monoclinic ZrO2 (P2_1/c), (N_O + La_Zr) complex, charge +3, spin 1/2, on the O site with 3 Zr at a mean 2.09 Å, about C1 symmetry, nucleus: Zr with 7 O at 2.04 to 2.31 Å, 3.08 Å from the atom with the most spin | HSE06 (remark: the isotropic part is numerically unsure by about 3 MHz; the isotropic part lacks core polarization) | A(⁹¹Zr) principal value (smallest in magnitude): -12.9 MHz | intermediate-magnitude principal value of the ⁹¹Zr hyperfine tensor: -13.2 MHz | A(⁹¹Zr) principal value (largest in magnitude): -20.2 MHz